| Crystal | Symmetry | Case | experiment | Theory | Remark | Result |
|---|---|---|---|---|---|---|
| W4NS | I-4m2, no. 119 | - | - | LAK | - | density of electronic states g(E) within roughly 0.2 eV on either side of the Fermi level 0.746 states/eV per atom |
| rutile vanadium dioxide | P42/mnm, no. 136 | +1% uniaxial strain along [001] | - | GGA-PBEsol | - | density of electronic states g(E) within roughly 0.2 eV on either side of the Fermi level 0.502 states/eV per atom; spin polarisation in the vicinity of the Fermi level 92.33 %; largest on-site spin moment 1.011 μB; strain-induced change in total energy 1.026 meV atom⁻¹; σ (uniaxial, tension positive) 3.492 GPa |
| NiMnTe2 | R-3m, no. 166 | - | - | optB88-vdW | doubtful | density of electronic states g(E) within roughly 0.2 eV on either side of the Fermi level 0.461 states/eV per atom; Fermi velocity averaged over the Fermi surface 4.616 10⁵ m/s; spin polarisation in the vicinity of the Fermi level 30.18 %; largest on-site spin moment 3.760 μB |
| HgCu2Zr | Fm-3m, no. 225 | - | - | GGA-PBEsol | - | density of electronic states g(E) within roughly 0.2 eV on either side of the Fermi level 0.349 states/eV per atom; Fermi velocity averaged over the Fermi surface 5.563 10⁵ m/s |
| AuZr | Pm-3m, no. 221 | on the lattice of TiAu | - | DFT-LDA | - | density of electronic states g(E) within roughly 0.2 eV on either side of the Fermi level 0.963 states/eV per atom; Fermi velocity averaged over the Fermi surface 5.123 10⁵ m/s |
| Si4GeCSn2 | Cm, no. 8 | +1.5% biaxial strain in the (001) plane, other dimensions held | - | GGA-PBEsol | - | density of electronic states g(E) within roughly 0.2 eV on either side of the Fermi level 0.125 states/eV per atom; strain-induced change in total energy 5.328 meV atom⁻¹; mean biaxial stress (tension positive) 2.743 GPa |
| CaAl2Si2 | P-3m1 | +3% biaxial strain in the (0001) plane, other dimensions held | - | PBEsol+D3 | - | density of electronic states g(E) within roughly 0.2 eV on either side of the Fermi level 0.170 states/eV per atom; strain-induced change in total energy 20.02 meV atom⁻¹; mean biaxial stress (tension positive) 4.859 GPa |
| RuWO4 | Cmmm, no. 65 | -1% biaxial strain in the (010) plane | - | r²SCAN | - | density of electronic states g(E) within roughly 0.2 eV on either side of the Fermi level 0.407 states/eV per atom |
| ReMo | Cmm2, no. 35 | - | - | PW91 | - | density of electronic states g(E) within roughly 0.2 eV on either side of the Fermi level 0.924 states/eV per atom |
| AlCuNi | Cm, no. 8 | -2.4% uniaxial strain along [001] | - | GGA-PBE | - | density of electronic states g(E) within roughly 0.2 eV on either side of the Fermi level 0.500 states/eV per atom; strain-induced change in total energy 2.920 meV atom⁻¹; σ (uniaxial, tension positive) -3.385 GPa |
| SnAuLi2 | F-43m, no. 216 | at 3 GPa | - | GGA-PBEsol | - | density of electronic states g(E) within roughly 0.2 eV on either side of the Fermi level 0.240 states/eV per atom; Fermi velocity averaged over the Fermi surface 10.86 10⁵ m/s; direction-averaged Drude plasma frequency 6.904 eV; ρ_0λ averaged over transport directions 11.57 10⁻¹⁶ Ω m² |
| 1T-titanium diselenide | - | +1.5% biaxial strain in the (0001) plane, other dimensions held | - | PBE+D3(BJ) | - | density of electronic states g(E) within roughly 0.2 eV on either side of the Fermi level 0.304 states/eV per atom; Fermi velocity averaged over the Fermi surface 3.836 10⁵ m/s; strain-induced change in total energy 3.491 meV atom⁻¹; mean biaxial stress (tension positive) 2.038 GPa |
| NiPdPtCo3 | Pmm2, no. 25 | - | - | GGA-PBE | - | density of electronic states g(E) within roughly 0.2 eV on either side of the Fermi level 1.192 states/eV per atom; spin polarisation in the vicinity of the Fermi level -73.17 %; largest on-site spin moment 1.860 μB |
| LiGa | Fd-3m | - | - | AM05 | - | density of electronic states g(E) within roughly 0.2 eV on either side of the Fermi level 0.178 states/eV per atom; Fermi velocity averaged over the Fermi surface 5.396 10⁵ m/s; arithmetic mean of the Voigt and Reuss shear moduli 33.60 GPa; isotropic Young's modulus in the Voigt–Reuss–Hill (VRH) scheme 82.14 GPa; C11 71.53 GPa; C12 38.25 GPa |
| GaGe | P63/mmc, no. 194 | - | - | PBE+SOC | - | density of electronic states g(E) within roughly 0.2 eV on either side of the Fermi level 0.452 states/eV per atom; Fermi velocity averaged over the Fermi surface 11.15 10⁵ m/s |
| simple cubic tin | - | at 2 GPa | - | WC | - | density of electronic states g(E) within roughly 0.2 eV on either side of the Fermi level 0.535 states/eV per atom; Fermi velocity averaged over the Fermi surface 13.56 10⁵ m/s |
| AlTh | Cmcm, no. 63 | - | - | AM05 | - | density of electronic states g(E) within roughly 0.2 eV on either side of the Fermi level 1.015 states/eV per atom; Fermi velocity averaged over the Fermi surface 3.512 10⁵ m/s |
| In4NP2Sb | P-4m2, no. 115 | +6.75% shear strain between [001] and [100] | - | GGA-PBEsol | doubtful | density of electronic states g(E) within roughly 0.2 eV on either side of the Fermi level 0.094 states/eV per atom |
| SiC | P-6m2 | - | - | DFT-LDA | - | density of electronic states g(E) within roughly 0.2 eV on either side of the Fermi level 0.288 states/eV per atom; Fermi velocity averaged over the Fermi surface 10.74 10⁵ m/s; energy per atom referenced to the P63/mmc structure 613.8 meV atom⁻¹ |
| Sn4Cu | Ccce, no. 68 | +1.5% biaxial strain in the (010) plane | - | GGA-PBEsol | doubtful | density of electronic states g(E) within roughly 0.2 eV on either side of the Fermi level 0.470 states/eV per atom; strain-induced change in total energy 4.104 meV atom⁻¹ |
| Ti2TaHfSi4 | Pmmm, no. 47 | - | - | r²SCAN | - | density of electronic states g(E) within roughly 0.2 eV on either side of the Fermi level 0.530 states/eV per atom |
| Pd2Pt2GeSi3 | Pm, no. 6 | at 5 GPa | - | optB88-vdW | - | density of electronic states g(E) within roughly 0.2 eV on either side of the Fermi level 0.249 states/eV per atom |
| Al5Cu2Ni3 | P4/mmm, no. 123 | -3% uniaxial strain along [110] | - | GGA-PBEsol | doubtful: the k-mesh, or the interpolation on it, may be too coarse | density of electronic states g(E) within roughly 0.2 eV on either side of the Fermi level 0.268 states/eV per atom |
| CuAgZr4 | C2/m, no. 12 | +2.25% uniaxial strain along [010] | - | r²SCAN | - | density of electronic states g(E) within roughly 0.2 eV on either side of the Fermi level 0.606 states/eV per atom; strain-induced change in total energy 3.322 meV atom⁻¹; σ (uniaxial, tension positive) 2.346 GPa |
| γ-zirconium monohydride | - | at 6 GPa | - | GGA-PBE | - | density of electronic states g(E) within roughly 0.2 eV on either side of the Fermi level 0.521 states/eV per atom; Fermi velocity averaged over the Fermi surface 3.718 10⁵ m/s |
| CaF2-type cobalt disilicide | - | +1.5% biaxial strain in the (001) plane | - | r²SCAN | - | density of electronic states g(E) within roughly 0.2 eV on either side of the Fermi level 0.336 states/eV per atom; Fermi velocity averaged over the Fermi surface 7.644 10⁵ m/s |
| AlBAs2 | P-3m1, no. 164 | - | - | DFT-LDA | - | density of electronic states g(E) within roughly 0.2 eV on either side of the Fermi level 0.332 states/eV per atom |
| SbNbTe4 | P-6m2 | at 2 GPa | - | r²SCAN | - | density of electronic states g(E) within roughly 0.2 eV on either side of the Fermi level 0.818 states/eV per atom |
| NbCrN | P4/nmm | +2.4% biaxial strain in the (001) plane, other dimensions held | - | GGA-PBE | - | density of electronic states g(E) within roughly 0.2 eV on either side of the Fermi level 0.446 states/eV per atom; strain-induced change in total energy 28.22 meV atom⁻¹; mean biaxial stress (tension positive) 15.98 GPa |
| AuCu3-type Sn3Y | Pm-3m, no. 221 | -3.6% uniaxial strain along [111] | - | optB88-vdW | doubtful | density of electronic states g(E) within roughly 0.2 eV on either side of the Fermi level 0.520 states/eV per atom |
| A15 GaMo3 | - | +1.5% biaxial strain in the (001) plane | - | GGA-PBE | - | density of electronic states g(E) within roughly 0.2 eV on either side of the Fermi level 0.476 states/eV per atom; strain-induced change in total energy 9.526 meV atom⁻¹; mean biaxial stress (tension positive) 6.584 GPa |
| Au | Fm-3m | - | shear modulus 28.2 GPa (polycrystal), Young's modulus 78.5 GPa (300 K), C11 186 GPa (fcc, single crystal, 298 K), C12 162 GPa (fcc) | GGA-PBE | - | density of electronic states g(E) within roughly 0.2 eV on either side of the Fermi level 0.292 states/eV per atom; Fermi velocity averaged over the Fermi surface 13.27 10⁵ m/s; arithmetic mean of the Voigt and Reuss shear moduli 18.48 GPa; isotropic Young's modulus in the Voigt–Reuss–Hill (VRH) scheme 53.11 GPa; C11 155.1 GPa; C12 133.4 GPa |